Computed values

ωB97X-D3(BJ) predicts that gaseous SnMe3(vinyl)⁺ (doublet, cation of: trimethyl(vinyl)tin) has a shortest Sn-C distance (center to ligand) of 2.080 Å, a longest Sn-C distance (center to ligand) of 2.518 Å, a smallest C-Sn-C angle of 94 degrees and a largest C-Sn-C angle of 120 degrees.

ωB97X-D3(BJ) predicts that gaseous SnMe2(OH) (name: hydroxodimethyltin) has a shortest Sn-C distance (center to ligand) of 2.146 Å, a longest Sn-C distance (center to ligand) of 2.160 Å, a Sn-O distance of 1.987 Å, a C-Sn-C angle of 111 degrees, a smallest C-Sn-O angle of 100 degrees and a largest C-Sn-O angle of 106 degrees.